Simulation summary

## rhombohedral Al2F3H3 (space group R32), Be replacing Al
the study of a defect (r2SCAN, against HSE06's band edges) results
energy of formation of the defect with the Fermi energy at the gap centre, in the growth limit that favours it: 1.37 eV

## orthorhombic CoGdGe (space group Pnma), (010) surface
RPBE results
activation barrier E_a for NH3(ads) dissociation calculated with the RPBE functional: 0.79 eV
RPBE energy barrier for dissociative chemisorption of NH3(g): 0.13 eV
RPBE dissociative adsorption energy of NH3 (adjacent fragments): -1.13 eV
NH3 dissociation TS energy (RPBE): 0.13 eV
non-dissociative NH3 adsorption energy with the RPBE functional: -0.66 eV

## Si: the Si(001) surface with 1 Ge and 3 O added, and 1 Si removed, structure c1e753
Our DFT code (PBEsol) results
ΔE vs. initial structure: -0.91 eV

## Sm2RhSi2 (space group C2/m), (20-1) surface
r2SCAN results
workfunction: 2.63 eV

## orthorhombic CClLa2N3 (space group Cmmm)
r2SCAN results
formation energy from the elements: -1.60 eV atom⁻¹

## fourfold vacancy beside La in polar HfO2 at Δμ(O) = −4.5 eV
HSE06 results
trap depth of the first electron: 2.15 eV
optical depth of the first trapped electron: 3.46 eV
effective correlation energy U: 0.356 eV

## Cu2O (dopant: Li, doping density: 10^15/cm³, growth: 1100 °C at anion share 1)
HSE06 defect energies in mass-action equilibrium results
log₁₀ of the concentration of compensating charges in cm⁻³: 15.61

## trigonal Cl6IrK3 (space group P-31c)
r2SCAN results
mass per unit volume: 2.77 g cm⁻³
cohesive energy: 3.38 eV atom⁻¹

## orthorhombic dicalcium plumbide (space group Pnma)
rev-vdW-DF2 results
mass per unit volume: 5.04 g cm⁻³
decomposition energy ΔE_d (compound minus competing phases): -77 meV atom⁻¹
D(E_F): 0.07 per eV per atom

## orthorhombic bismuth indate (space group Pnma)
r2SCAN results
E_b (hydrogenic donor): 5.46 meV
orbit radius of a donor electron in the hydrogenic model: 27.2 Å
static permittivity ε_s in the screened Coulomb potential of a point charge: 49.5

## tetragonal CoTa2 (space group I4/mcm)
r2SCAN results
formation energy from the elements: -0.18 eV atom⁻¹

## cubic InPd2Zr (space group Fm-3m), (331) surface
r2SCAN results
specific surface energy: 1.54 J m-2

## trigonal Bi2O6Sr (space group P-31m)
HSE06 results
theoretical smallest direct gap: 2.95 eV

## WSe2 (dopant: Ta, doping density: 10^20.7/cm³, growth: 1000 °C at anion share 0.85)
VASP (PBEsol with hybrid band edges) results
log10 of the free hole concentration p in cm⁻³: 20.70
acceptor transition level relative to the VBM: 0.158 eV
μ − μ_sat: 0.119 eV

## orthorhombic B4PtSc (space group Cmmm), interstitial H
r2SCAN results
binding energy (BE) of one additional H atom: -0.85 eV
excess volume of the cell with one added H atom over the pristine cell: 4.0 Å3
net cell magnetic moment change ΔM for one added H atom: 0.00 μ_B

## hexagonal Ba3NP (space group P6_3/mmc), (10-10) surface
r2SCAN+rVV10 results
ionization potential (IP): 2.80 eV

## monoclinic AsFe2S3 (space group P2_1)
r2SCAN results
largest site-resolved magnetic moment: 0.64 μ_B
μ_0M_s: 0.00 T
lowest energy among non-FM spin configurations, referenced to FM: -7 meV per magnetic atom

## orthorhombic B2Os2Pr (space group Fddd)
r2SCAN results
formation energy from the elements: -0.50 eV atom⁻¹

## monoclinic Ag7CuPd2 (space group Pm)
r2SCAN results
atomic volume: 16.2 Å³/atom

## hexagonal titanium tritelluride (space group P6_3/mcm)
rev-vdW-DF2 results
formation energy from the elements: -0.38 eV atom⁻¹

## trigonal Ni2P2Ti (space group P-3m1)
r2SCAN results
atomic volume: 13.2 Å³/atom

## LiBa3N (space group P63/mmc)
PBE results
formation energy from the elements: -0.28 eV atom⁻¹

## tetragonal LaP2Pd2 (space group I4/mmm), (103) surface
RPBE results
RPBE-calculated carbon adsorption energy ΔE_C*: 3.55 eV
adsorption energy of CH3 calculated with the RPBE functional: 1.01 eV
RPBE adsorption energy difference ΔE_C − ΔE_CH3: 2.54 eV

## Ag2Au3SeS4 (space group C2/m)
HSE06 results
theoretical electronic band gap: 0.85 eV